Calculations on Ga substituting for Zn in Ta4ZnC2P (P-6m2) (1 in 4) with DFT (r2SCAN) yield a substitution energy of -0.62 eV.